DFT results

formula & space group & method & result \\
\hline
YCo2P2 & P-3m1 & DFT-r2SCAN & interband part of Im ε(ω) at a photon energy of 0.5 eV 29; interband part of Im ε(ω) at a photon energy of 0.75 eV 23; interband part of Im ε(ω) at a photon energy of 1 eV 21; interband part of Im ε(ω) at a photon energy of 1.25 eV 14; interband part of Im ε(ω) at a photon energy of 1.5 eV 18; interband part of Im ε(ω) at a photon energy of 2 eV 14 \\
Sc2PtCuAl4 & Amm2 & DFT-r2SCAN & elastic modulus c44 65.5 GPa; elastic modulus c55 76.4 GPa; elastic modulus c66 109 GPa \\